rhombohedral Mo2O3 in R-3c by r²SCAN+U → total magnetic moment per atom 0.00 μB per atom